Relaxed structures from a DFT study of the reaction BCl3(g) → BCl2* + Cl* (dissociative adsorption; BCl2 goes to the Ge atom and Cl to the Sn atom) at neighbouring atoms of two dimers in one row (bare Ge and bare Sn) on otherwise H-covered Ge(001)-2×1

They can include metastable forms and reference structures, such as a clean host or a free molecule. Learned potentials proposed many of the starting structures, and made any amorphous part.

A slab (Ge111H48Sn), relaxed in r2SCAN+rVV10 with the first 64 atoms held:
160
Lattice="16.001 0 0 0 16.001 0 0 0 22.5" pbc="T T F"
H 2 0.829 6
H 6 0.829 6
H 10.001 0.829 6
H 14.001 0.829 6
H 2 3.171 6
H 6 3.171 6
H 10.001 3.171 6
H 14.001 3.171 6
H 2 4.829 6
H 6 4.829 6
H 10.001 4.829 6
H 14.001 4.829 6
H 2 7.171 6
H 6 7.171 6
H 10.001 7.171 6
H 14.001 7.171 6
H 2 8.83 6
H 6 8.83 6
H 10.001 8.83 6
H 14.001 8.83 6
H 2 11.172 6
H 6 11.172 6
H 10.001 11.172 6
H 14.001 11.172 6
H 2 12.83 6
H 6 12.83 6
H 10.001 12.83 6
H 14.001 12.83 6
H 2 15.172 6
H 6 15.172 6
H 10.001 15.172 6
H 14.001 15.172 6
Ge 2 2 7
Ge 6 2 7
Ge 10.001 2 7
Ge 14.001 2 7
Ge 2 6 7
Ge 6 6 7
Ge 10.001 6 7
Ge 14.001 6 7
Ge 2 10.001 7
Ge 6 10.001 7
Ge 10.001 10.001 7
Ge 14.001 10.001 7
Ge 2 14.001 7
Ge 6 14.001 7
Ge 10.001 14.001 7
Ge 14.001 14.001 7
Ge 0 2 8.414
Ge 4 2 8.414
Ge 8.001 2 8.414
Ge 12.001 2 8.414
Ge 0 6 8.414
Ge 4 6 8.414
Ge 8.001 6 8.414
Ge 12.001 6 8.414
Ge 0 10.001 8.414
Ge 4 10.001 8.414
Ge 8.001 10.001 8.414
Ge 12.001 10.001 8.414
Ge 0 14.001 8.414
Ge 4 14.001 8.414
Ge 8.001 14.001 8.414
Ge 12.001 14.001 8.414
Ge 4.029 0.002 9.819
Ge 7.973 -0.001 9.825
Ge 12.03 -0.001 9.823
Ge 15.971 0.001 9.82
Ge 4.031 4 9.821
Ge 7.969 4 9.821
Ge 12.036 4 9.819
Ge 15.971 4 9.821
Ge 4.029 7.999 9.819
Ge 7.974 8.002 9.825
Ge 12.03 8.001 9.823
Ge 15.971 8 9.82
Ge 4.033 12.001 9.825
Ge 7.969 12.001 9.825
Ge 12.026 12.001 9.829
Ge 15.967 12.001 9.822
Ge 2 0.001 11.148
Ge 2.001 4 11.148
Ge 10.005 4 11.14
Ge 2 8 11.148
Ge 1.999 12.001 11.148
Ge 10.003 8.01 11.16
Ge 9.993 12 11.163
Ge 10.003 15.992 11.16
Ge 5.997 0.006 11.312
Ge 14.003 0.003 11.314
Ge 5.999 4 11.317
Ge 14.003 4 11.318
Ge 5.997 7.994 11.312
Ge 14.003 7.998 11.314
Ge 6.003 12.001 11.327
Ge 13.999 12.001 11.322
Ge 2.001 2 12.511
Ge 10.005 2.003 12.506
Ge 2.001 6 12.511
Ge 10.005 5.997 12.506
Ge 1.997 10 12.51
Ge 9.995 10.008 12.539
Ge 1.997 14.002 12.51
Ge 9.995 13.994 12.539
Ge 6 2.003 12.779
Ge 14.004 2.001 12.778
Ge 6 5.998 12.779
Ge 14.004 6 12.778
Ge 5.989 9.987 12.775
Ge 14.003 9.993 12.777
Ge 5.989 14.015 12.775
Ge 14.003 14.009 12.777
Ge 0.119 2.001 14.07
Ge 3.883 2 14.071
Ge 8.122 2.023 14.061
Ge 11.886 2.003 14.066
Ge 0.119 6 14.07
Ge 3.883 6 14.071
Ge 8.122 5.978 14.061
Ge 11.886 5.998 14.066
Ge 8.09 9.934 14.078
Ge 0.117 9.999 14.069
Ge 3.878 9.998 14.07
Ge 11.897 9.998 14.08
Ge 0.117 14.003 14.069
Ge 3.878 14.004 14.07
Ge 11.897 14.003 14.079
Ge 8.09 14.068 14.077
Ge 0.751 0.001 15.332
Ge 3.246 0.002 15.332
Ge 8.755 0.046 15.328
Ge 11.251 0.008 15.332
Ge 0.753 4 15.331
Ge 3.248 4 15.332
Ge 8.76 4 15.33
Ge 11.254 4 15.331
Ge 0.751 8 15.331
Ge 3.246 7.999 15.332
Ge 8.755 7.954 15.329
Ge 11.251 7.993 15.332
Ge 0.751 12.001 15.328
Ge 3.247 12.001 15.328
Ge 11.393 12.001 15.39
Sn 8.729 12.001 15.541
H 0.214 0.001 16.773
H 3.783 0.001 16.774
H 8.217 0.039 16.77
H 11.781 0.017 16.776
H 0.216 4 16.773
H 3.783 4.001 16.774
H 8.217 3.999 16.769
H 11.791 4.001 16.772
H 0.214 7.999 16.773
H 3.783 8.001 16.774
H 8.217 7.96 16.77
H 11.782 7.984 16.777
H 0.217 12 16.771
H 3.783 12.001 16.771
H 12.077 12.001 16.767
H 8.119 11.999 17.15

A slab (Ge111H46Sn), relaxed in r2SCAN+rVV10 with the first 64 atoms held:
158
Lattice="16.001 0 0 0 16.001 0 0 0 22.5" pbc="T T F"
H 2 0.829 6
H 6 0.829 6
H 10.001 0.829 6
H 14.001 0.829 6
H 2 3.171 6
H 6 3.171 6
H 10.001 3.171 6
H 14.001 3.171 6
H 2 4.829 6
H 6 4.829 6
H 10.001 4.829 6
H 14.001 4.829 6
H 2 7.171 6
H 6 7.171 6
H 10.001 7.171 6
H 14.001 7.171 6
H 2 8.83 6
H 6 8.83 6
H 10.001 8.83 6
H 14.001 8.83 6
H 2 11.172 6
H 6 11.172 6
H 10.001 11.172 6
H 14.001 11.172 6
H 2 12.83 6
H 6 12.83 6
H 10.001 12.83 6
H 14.001 12.83 6
H 2 15.172 6
H 6 15.172 6
H 10.001 15.172 6
H 14.001 15.172 6
Ge 2 2 7
Ge 6 2 7
Ge 10.001 2 7
Ge 14.001 2 7
Ge 2 6 7
Ge 6 6 7
Ge 10.001 6 7
Ge 14.001 6 7
Ge 2 10.001 7
Ge 6 10.001 7
Ge 10.001 10.001 7
Ge 14.001 10.001 7
Ge 2 14.001 7
Ge 6 14.001 7
Ge 10.001 14.001 7
Ge 14.001 14.001 7
Ge 0 2 8.414
Ge 4 2 8.414
Ge 8.001 2 8.414
Ge 12.001 2 8.414
Ge 0 6 8.414
Ge 4 6 8.414
Ge 8.001 6 8.414
Ge 12.001 6 8.414
Ge 0 10.001 8.414
Ge 4 10.001 8.414
Ge 8.001 10.001 8.414
Ge 12.001 10.001 8.414
Ge 0 14.001 8.414
Ge 4 14.001 8.414
Ge 8.001 14.001 8.414
Ge 12.001 14.001 8.414
Ge 4.037 0.001 9.823
Ge 7.975 -0.001 9.828
Ge 15.971 0.001 9.82
Ge 4.023 3.998 9.814
Ge 7.962 4.001 9.817
Ge 12.037 4.004 9.821
Ge 15.971 3.999 9.818
Ge 4.031 8 9.818
Ge 7.974 8.003 9.825
Ge 12.042 8.003 9.822
Ge 15.974 8 9.819
Ge 4.03 12.003 9.821
Ge 7.96 11.998 9.828
Ge 12.022 11.994 9.837
Ge 15.966 12.002 9.821
Ge 12.027 15.999 9.829
Ge 1.999 3.997 11.148
Ge 9.996 3.983 11.138
Ge 2.003 8.003 11.148
Ge 1.998 12.005 11.144
Ge 2.002 15.999 11.145
Ge 10.011 8.024 11.155
Ge 9.98 12.011 11.174
Ge 10.001 15.973 11.168
Ge 5.988 3.985 11.304
Ge 14.009 3.993 11.316
Ge 6 8.009 11.311
Ge 14.011 8.006 11.318
Ge 5.991 12.021 11.324
Ge 14.004 12.01 11.323
Ge 6.004 15.992 11.323
Ge 14.004 15.998 11.315
Ge 2.003 1.997 12.51
Ge 10.004 1.992 12.508
Ge 2.002 6 12.506
Ge 10.032 6.006 12.491
Ge 2.003 10.005 12.507
Ge 2.004 14.002 12.512
Ge 10.034 10 12.574
Ge 9.981 13.986 12.569
Ge 5.968 5.992 12.743
Ge 6.001 1.999 12.778
Ge 14.006 1.996 12.778
Ge 14.026 5.997 12.766
Ge 5.992 10.006 12.767
Ge 14.019 10.007 12.777
Ge 6.036 14.012 12.808
Ge 13.993 14.009 12.787
Ge 8.077 5.93 14.031
Ge 0.121 1.997 14.069
Ge 3.885 1.996 14.069
Ge 8.121 1.998 14.063
Ge 11.889 1.986 14.065
Ge 0.128 6.001 14.072
Ge 3.878 5.997 14.07
Ge 11.918 5.984 14.057
Ge 0.129 10.007 14.068
Ge 3.884 10.009 14.063
Ge 11.941 10.082 14.114
Ge 8.057 10.185 14.126
Ge 0.117 14.002 14.065
Ge 3.895 14.003 14.06
Ge 11.89 13.974 14.095
Ge 8.119 13.926 14.154
Ge 8.848 8.05 14.881
Ge 0.755 3.997 15.33
Ge 3.25 3.995 15.33
Ge 8.785 3.982 15.326
Ge 11.276 3.994 15.324
Ge 0.761 8.005 15.327
Ge 3.257 8.007 15.322
Ge 11.323 8.018 15.272
Ge 0.759 12.007 15.33
Ge 3.255 12.009 15.328
Ge 0.756 15.998 15.33
Ge 3.251 15.996 15.329
Ge 8.739 15.997 15.31
Ge 11.239 15.993 15.326
Ge 11.295 12.027 15.458
Sn 8.588 12.038 16.039
H 12.184 12.02 16.722
H 0.219 0.001 16.772
H 3.787 0.001 16.771
H 11.775 0.024 16.769
H 8.233 0.051 16.764
H 0.22 4.001 16.772
H 3.788 4.004 16.771
H 8.222 4.039 16.756
H 11.797 4.012 16.771
H 0.23 8.001 16.771
H 3.794 8.002 16.764
H 11.605 7.964 16.783
H 0.223 12 16.772
H 3.795 12.001 16.768

A slab (Ge111H46Sn), relaxed in r2SCAN+rVV10 with the first 64 atoms held:
158
Lattice="16.001 0 0 0 16.001 0 0 0 22.5" pbc="T T F"
H 2 0.829 6
H 6 0.829 6
H 10.001 0.829 6
H 14.001 0.829 6
H 2 3.171 6
H 6 3.171 6
H 10.001 3.171 6
H 14.001 3.171 6
H 2 4.829 6
H 6 4.829 6
H 10.001 4.829 6
H 14.001 4.829 6
H 2 7.171 6
H 6 7.171 6
H 10.001 7.171 6
H 14.001 7.171 6
H 2 8.83 6
H 6 8.83 6
H 10.001 8.83 6
H 14.001 8.83 6
H 2 11.172 6
H 6 11.172 6
H 10.001 11.172 6
H 14.001 11.172 6
H 2 12.83 6
H 6 12.83 6
H 10.001 12.83 6
H 14.001 12.83 6
H 2 15.172 6
H 6 15.172 6
H 10.001 15.172 6
H 14.001 15.172 6
Ge 2 2 7
Ge 6 2 7
Ge 10.001 2 7
Ge 14.001 2 7
Ge 2 6 7
Ge 6 6 7
Ge 10.001 6 7
Ge 14.001 6 7
Ge 2 10.001 7
Ge 6 10.001 7
Ge 10.001 10.001 7
Ge 14.001 10.001 7
Ge 2 14.001 7
Ge 6 14.001 7
Ge 10.001 14.001 7
Ge 14.001 14.001 7
Ge 0 2 8.414
Ge 4 2 8.414
Ge 8.001 2 8.414
Ge 12.001 2 8.414
Ge 0 6 8.414
Ge 4 6 8.414
Ge 8.001 6 8.414
Ge 12.001 6 8.414
Ge 0 10.001 8.414
Ge 4 10.001 8.414
Ge 8.001 10.001 8.414
Ge 12.001 10.001 8.414
Ge 0 14.001 8.414
Ge 4 14.001 8.414
Ge 8.001 14.001 8.414
Ge 12.001 14.001 8.414
Ge 4.028 0.002 9.818
Ge 7.973 -0.001 9.825
Ge 15.972 0.002 9.819
Ge 4.029 4 9.819
Ge 7.968 4.001 9.82
Ge 12.038 4.001 9.818
Ge 15.972 4 9.82
Ge 4.028 7.999 9.818
Ge 7.973 8.003 9.828
Ge 12.029 8.003 9.828
Ge 15.971 7.999 9.819
Ge 4.034 12.001 9.824
Ge 7.969 12 9.828
Ge 12.028 11.999 9.831
Ge 15.969 12.001 9.821
Ge 12.032 15.999 9.824
Ge 2 0.001 11.147
Ge 2.001 4 11.148
Ge 10.004 4 11.139
Ge 2 7.999 11.147
Ge 2 12.001 11.147
Ge 9.998 8.015 11.172
Ge 9.992 12.001 11.17
Ge 10.002 15.993 11.158
Ge 5.996 0.007 11.309
Ge 14.007 0.004 11.313
Ge 5.996 3.997 11.312
Ge 14.006 3.998 11.316
Ge 5.995 7.993 11.311
Ge 14.006 7.996 11.316
Ge 6.002 12.002 11.327
Ge 14.004 12.002 11.323
Ge 2.002 2 12.511
Ge 10.006 2.004 12.502
Ge 2.001 6 12.51
Ge 10.01 6.002 12.51
Ge 2 10 12.508
Ge 1.999 14.002 12.51
Ge 10.003 13.991 12.541
Ge 10.02 10.014 12.567
Ge 6 2.002 12.777
Ge 14.005 2.001 12.779
Ge 5.995 5.994 12.774
Ge 14.007 5.996 12.777
Ge 5.987 9.986 12.775
Ge 14.016 9.994 12.775
Ge 5.992 14.016 12.773
Ge 14.008 14.011 12.775
Ge 0.12 2 14.07
Ge 3.884 2 14.07
Ge 8.122 2.017 14.053
Ge 11.886 2.003 14.064
Ge 0.12 5.999 14.07
Ge 3.882 5.998 14.069
Ge 8.108 5.97 14.059
Ge 11.895 5.994 14.069
Ge 8.073 9.928 14.096
Ge 0.124 9.999 14.07
Ge 3.878 9.997 14.068
Ge 11.93 10.004 14.101
Ge 0.12 14.003 14.069
Ge 3.881 14.005 14.067
Ge 11.906 14.004 14.081
Ge 8.088 14.052 14.075
Ge 0.754 0.001 15.332
Ge 3.249 0.001 15.331
Ge 8.751 0.038 15.315
Ge 11.247 0.008 15.328
Ge 0.754 4 15.332
Ge 3.249 3.999 15.331
Ge 8.756 3.993 15.324
Ge 11.25 3.998 15.33
Ge 8.747 7.946 15.336
Ge 0.754 7.999 15.331
Ge 3.249 7.998 15.331
Ge 11.264 7.992 15.33
Ge 0.756 12.002 15.328
Ge 3.252 12.002 15.326
Ge 11.401 12.008 15.394
Sn 8.703 11.999 15.611
H 0.218 0 16.774
H 3.786 0 16.773
H 8.213 0.041 16.756
H 11.775 0.021 16.773
H 0.218 3.999 16.774
H 3.786 4.001 16.773
H 8.211 3.99 16.762
H 11.785 3.997 16.773
H 0.219 7.999 16.773
H 3.787 8 16.772
H 11.798 7.971 16.773
H 0.223 12 16.771
H 3.79 12.002 16.767
H 12.115 12.02 16.758

A slab (BCl3Ge111H46Sn), relaxed in r2SCAN+rVV10 with the first 64 atoms held:
162
Lattice="16.001 0 0 0 16.001 0 0 0 25" pbc="T T F"
H 2 0.829 6
H 6 0.829 6
H 10.001 0.829 6
H 14.001 0.829 6
H 2 3.171 6
H 6 3.171 6
H 10.001 3.171 6
H 14.001 3.171 6
H 2 4.829 6
H 6 4.829 6
H 10.001 4.829 6
H 14.001 4.829 6
H 2 7.171 6
H 6 7.171 6
H 10.001 7.171 6
H 14.001 7.171 6
H 2 8.83 6
H 6 8.83 6
H 10.001 8.83 6
H 14.001 8.83 6
H 2 11.172 6
H 6 11.172 6
H 10.001 11.172 6
H 14.001 11.172 6
H 2 12.83 6
H 6 12.83 6
H 10.001 12.83 6
H 14.001 12.83 6
H 2 15.172 6
H 6 15.172 6
H 10.001 15.172 6
H 14.001 15.172 6
Ge 2 2 7
Ge 6 2 7
Ge 10.001 2 7
Ge 14.001 2 7
Ge 2 6 7
Ge 6 6 7
Ge 10.001 6 7
Ge 14.001 6 7
Ge 2 10.001 7
Ge 6 10.001 7
Ge 10.001 10.001 7
Ge 14.001 10.001 7
Ge 2 14.001 7
Ge 6 14.001 7
Ge 10.001 14.001 7
Ge 14.001 14.001 7
Ge 0 2 8.414
Ge 4 2 8.414
Ge 8.001 2 8.414
Ge 12.001 2 8.414
Ge 0 6 8.414
Ge 4 6 8.414
Ge 8.001 6 8.414
Ge 12.001 6 8.414
Ge 0 10.001 8.414
Ge 4 10.001 8.414
Ge 8.001 10.001 8.414
Ge 12.001 10.001 8.414
Ge 0 14.001 8.414
Ge 4 14.001 8.414
Ge 8.001 14.001 8.414
Ge 12.001 14.001 8.414
Ge 4.027 0.003 9.817
Ge 7.973 -0.001 9.826
Ge 12.032 -0.001 9.823
Ge 15.972 0.002 9.82
Ge 4.033 4.001 9.822
Ge 7.968 4.001 9.823
Ge 12.037 3.999 9.817
Ge 15.973 4 9.82
Ge 4.026 7.998 9.818
Ge 7.973 8.002 9.826
Ge 12.031 8.002 9.822
Ge 15.973 7.999 9.819
Ge 4.032 12.001 9.826
Ge 7.967 12 9.826
Ge 12.026 12.001 9.829
Ge 15.969 12.001 9.822
Ge 2 0 11.149
Ge 2.002 3.999 11.149
Ge 10.006 3.998 11.138
Ge 2 8 11.15
Ge 10.006 8.012 11.159
Ge 1.999 11.999 11.151
Ge 9.992 12.002 11.164
Ge 10.004 15.993 11.16
Ge 5.993 0.01 11.309
Ge 14.005 0.005 11.313
Ge 6 4.004 11.323
Ge 14.004 3.996 11.313
Ge 5.992 7.992 11.31
Ge 14.005 7.995 11.311
Ge 6.001 11.999 11.33
Ge 13.999 12.003 11.319
Ge 2.002 2 12.512
Ge 10.007 2.004 12.508
Ge 2.003 5.999 12.512
Ge 10.017 5.996 12.502
Ge 1.999 9.999 12.515
Ge 9.995 10.009 12.542
Ge 1.998 14.001 12.512
Ge 9.997 13.995 12.543
Ge 5.999 2.004 12.783
Ge 14.004 2.001 12.779
Ge 5.997 6.004 12.789
Ge 14.006 5.993 12.77
Ge 5.971 9.98 12.775
Ge 14.006 9.993 12.767
Ge 5.977 14.019 12.771
Ge 14.009 14.011 12.773
Ge 0.119 2 14.07
Ge 3.881 2 14.075
Ge 8.123 2.027 14.061
Ge 11.887 2.003 14.069
Ge 0.115 5.995 14.063
Ge 3.878 6.002 14.083
Ge 8.133 5.981 14.056
Ge 11.896 5.989 14.062
Ge 8.073 9.899 14.067
Ge 0.111 10.002 14.064
Ge 3.87 9.993 14.088
Ge 11.908 9.991 14.074
Ge 0.118 14.002 14.07
Ge 3.874 14.002 14.077
Ge 11.907 14.009 14.081
Ge 8.076 14.104 14.07
Ge 0.75 0.001 15.333
Ge 3.245 0.001 15.337
Ge 11.254 0.009 15.338
Ge 8.758 0.06 15.342
Ge 0.749 4 15.332
Ge 3.245 3.998 15.337
Ge 8.761 4.004 15.335
Ge 11.254 4 15.336
Ge 0.727 7.998 15.32
Ge 3.216 7.995 15.342
Ge 11.271 7.984 15.327
Ge 0.749 11.999 15.33
Ge 3.246 12 15.341
Ge 8.778 7.959 15.351
Ge 11.436 11.997 15.388
Sn 8.767 12.002 15.456
H 0.21 0.001 16.773
H 3.781 0.001 16.778
H 8.213 0.044 16.778
H 11.786 0.017 16.781
H 0.209 4.001 16.772
H 3.779 3.998 16.78
H 8.21 3.994 16.769
H 11.794 4.005 16.776
H 0.186 7.995 16.76
H 3.698 7.985 16.798
H 11.803 7.981 16.769
H 0.207 11.998 16.769
H 3.78 12.003 16.782
H 12.072 11.995 16.786
B 8.005 7.848 17.241
Cl 6.448 8.543 17.596
Cl 7.974 12.015 17.691
Cl 8.872 6.985 18.486
